- RhCoAl2 (Pm-3m): DFT (PBEsol) total magnetic moment per atom 0.04 μ_B/atom
- L12 FePd3 (Pm-3m), at 2.5 GPa: DFT-LDA total magnetic moment per atom 1.06 μ_B/atom; vs experiment: FePd3 (Cu3Au type, Pm-3m) at ambient pressure: saturation moment per atom 1.1 μB (atomically ordered, low temperature)
- FeZrF6 (P4/mmm), P4/mmm order with 33% unlike pairs: r2SCAN meta-GGA total magnetic moment per atom 0.53 μ_B/atom
- tetragonal rutile vanadium(IV) oxide, +2.25% shear strain between [110] and [001]: MS2 total magnetic moment per atom 0.33 μ_B/atom
- Cd2Mn2SSe3 (P1): TPSS total magnetic moment per atom 0.00 μ_B/atom
- Ba2MnNiAs2N (P1), spins parallel: r2SCAN meta-GGA total magnetic moment per atom 0.29 μ_B/atom
- CrAg5 (Cmmm), spins up-up-down: MS-B86bl total magnetic moment per atom 0.26 μ_B/atom
- MnFe3 (Pmma), +4.5% uniaxial strain along [100], other dimensions held: HSE06 hybrid DFT total magnetic moment per atom 2.99 μ_B/atom
- Ti2Si2O7 (C2/m), on the lattice of Sc2Si2O7: vdW-DF-cx total magnetic moment per atom 0.18 μ_B/atom
- La2MnO4 (Fmmm): DFT (PBEsol) (remark: doubtful: it relaxed to a cell whose proportions differ from the given one's by over 8%) total magnetic moment per atom 0.51 μ_B/atom
- NbMnAl (P6_3/mmc), spins alternating (0001) planes: HISS total magnetic moment per atom 0.33 μ_B/atom
- NaLiMnS2 (Cm): r2SCAN meta-GGA total magnetic moment per atom 0.00 μ_B/atom
- Zr4FeIr3 (I4/mmm): DFT (PBEsol) total magnetic moment per atom 0.20 μ_B/atom
- VRuCoAl (P4mm): DFT-LDA total magnetic moment per atom 0.00 μ_B/atom
- FeB (Pnma), spins parallel: DFT-LDA total magnetic moment per atom 0.52 μ_B/atom; vs experiment: FeB (Pnma): saturation moment per atom 0.56 μB (extrapolated to 0 K)
- Sr2FeCrSe6 (Fm-3m): DFT (PBEsol) total magnetic moment per atom 0.61 μ_B/atom
- MnTe2 (Cmce): SOGGA11 total magnetic moment per atom 1.05 μ_B/atom
- FeCo4Pt (P6/mmm): HISS (remark: doubtful: the run may have ended in a false, metastable or unconverged electronic or spin state) total magnetic moment per atom 1.84 μ_B/atom
- TaNbFe4Pt2 (P4/mmm), spins ferromagnetic: SCAN+rVV10 total magnetic moment per atom 0.73 μ_B/atom
- epsilon carbide (Fe3C): DFT (PBEsol) total magnetic moment per atom 1.37 μ_B/atom; vs experiment: Fe3C (cementite, Pnma): saturation moment per atom 1.2 μB (291 K, average per Fe atom at 18 C)
- CrRuFeAl (F-43m): LAK total magnetic moment per atom 0.84 μ_B/atom
- Mg5Ni3O8 (R-3m), spins up-up-down: DFT (PBEsol) total magnetic moment per atom 0.12 μ_B/atom
- Sr3Ni2O5 (Immm): DFT (PBEsol) total magnetic moment per atom 0.08 μ_B/atom
- Mo5Fe3Ni2 (Cm), at 10 GPa: r²SCAN+rVV10 total magnetic moment per atom 0.80 μ_B/atom
- MnAl2Ge (Cmcm), -1.5% biaxial strain in the (010) plane: r2SCAN meta-GGA total magnetic moment per atom 0.21 μ_B/atom
- ZrFe2Sb (P6_3/mmc): HSE06 hybrid DFT (remark: not the ground state) total magnetic moment per atom 1.16 μ_B/atom
- Mn3FeZn2Al2 (Fmmm): WC total magnetic moment per atom 1.23 μ_B/atom
- ScMn2Al4 (I4/mmm), on the lattice of ScMn2Ga4: DFT (PBEsol) total magnetic moment per atom 0.44 μ_B/atom
- VSi2C3 (Cmc2_1), Cmc21 order with 44% unlike pairs: optB86b-vdW total magnetic moment per atom 0.16 μ_B/atom
- U2BiN2 (I4/mmm), +2.4% biaxial strain in the (001) plane: HSE06 hybrid DFT total magnetic moment per atom 0.66 μ_B/atom
- Sr2PdCoSi2 (P-4m2): r2SCAN meta-GGA total magnetic moment per atom 0.13 μ_B/atom
- Fe6Al2O (Fm-3m): PBEsol+SOC total magnetic moment per atom 0.86 μ_B/atom